Computed values

According to r²SCAN on r²SCAN+rVV10 geometries, a surface Al atom (bonded to 3 O, and to N of the adsorbate; 0.4 Å above the adsorbate-free surface's top heavy atom) beside intact adsorbed SiH2(NEt2)2 on bare α-Al2O3(0001) (coverage 0.73 per nm²) (remark: partly dissociated, with a bond stretched by over 18%) has an Al Bader charge (ground state) of 2.46 e and a Bader charge on Al in the core-hole state, including the charge of the hole of 2.91 e.